Simulation summary

Calculations on the neutral point defect Ge_P in tetragonal BaGeP2 [I-42d] (32-atom cell, chemical potentials of the pure elements) with SOGGA (remark: doubtful: it includes the strain energy of another functional's geometry) yield an E_f of 1.07 eV.